Calculated properties

We ran r2SCAN-D4//ωB97X-D3(BJ) on gaseous SnMe(NH2)3 (name: triamido(methyl)tin) (remark: not checked against measurements) and found that its ionisation energy (vertical) is 8.27 eV and its first adiabatic ionization energy is 7.85 eV.

We ran CCSD(T)//ωB97X-D3(BJ) on gaseous AlEt (name: ethylaluminium) and found that its ionisation energy (vertical) is 7.66 eV and its first adiabatic ionization energy is 7.57 eV.

We ran PBE0-D3(BJ)//ωB97X-D3(BJ) on gaseous Te(vinyl)2 (name: divinyltellurium) (remark: not checked against measurements) and found that its ionisation energy (vertical) is 7.68 eV and its first adiabatic ionization energy is 7.51 eV.

We ran r2SCAN-D4//ωB97X-D3(BJ) on gaseous AlMeBr2 (name: dibromo(methyl)aluminium) (remark: this method's mean absolute error is over its lab check's limit) and found that its ionisation energy (vertical) is 10.11 eV.

We ran ωB97M-V//ωB97X-D3(BJ) on gaseous BF2(NH2) (name: aminodifluoroborane) and found that its ionisation energy (vertical) is 11.49 eV.

When gaseous Se(SiMe3) (name: (trimethylsilyl)selenium) is calculated with ωB97M-V//ωB97X-D3(BJ) (remark: not checked against measurements), the ionisation energy (vertical) is 8.68 eV, the first adiabatic ionization energy is 8.42 eV, the VEA is 2.15 eV, the adiabatic electron affinity (EA_a) is 2.39 eV and the negative-ion vertical detachment energy is 2.59 eV.

When gaseous HfCpMe (name: (cyclopentadienyl)(methyl)hafnium) is calculated with PBE0-D3(BJ)//ωB97X-D3(BJ) (remark: not checked against measurements), the ionisation energy (vertical) is 6.37 eV, the first adiabatic ionization energy is 5.91 eV, the VEA is 0.37 eV, the adiabatic electron affinity (EA_a) is 0.40 eV and the negative-ion vertical detachment energy is 0.40 eV.

When gaseous MoCl2(CO)2 (name: dicarbonyldichloromolybdenum) is calculated with r2SCAN-D4//ωB97X-D3(BJ) (remark: not checked against measurements), the ionisation energy (vertical) is 8.69 eV, the first adiabatic ionization energy is 8.47 eV, the VEA is 2.37 eV, the adiabatic electron affinity (EA_a) is 2.83 eV and the negative-ion vertical detachment energy is 3.13 eV.